At the DFT (r2SCAN) level, ZnGaInO4 (R3m, rhombohedral) (+1.5% uniaxial strain along [1-100]) (remark: without LO-TO splitting) shows a highest phonon wavenumber at q = 0 (without LO–TO splitting) of 648 cm^-1.
According to MACE-MPA-0 (machine-learned potential), AgCo2Si2 (P4/mbm, tetragonal) (remark: without LO-TO splitting) has a highest phonon wavenumber at q = 0 (without LO–TO splitting) of 332 cm^-1.
At the DFT-PBEsol level, Ga2ZnRu3 (P4/mmm, tetragonal) (remark: without LO-TO splitting) shows a highest phonon wavenumber at q = 0 (without LO–TO splitting) of 237 cm^-1.
At the PET-MAD-S 1.6 (machine-learned potential) level, Al4N3As (Pmm2, orthorhombic) (remark: without LO-TO splitting) shows a highest phonon wavenumber at q = 0 (without LO–TO splitting) of 685 cm^-1.